First-principles data

When Ni_{Hf} in baddeleyite-type HfO2 (net spin moment: 1 μB for charge -1, 2 μB for charge -2) is calculated with HISS (remark: the spin is unsure; the host also self-traps holes; such values missed their lab check), the classical (Franck-Condon) emission energy for radiative hole capture at charge -2 is 0.55 eV and the optical ionization energy (vertical) for hole detrapping from charge -1 is 3.12 eV.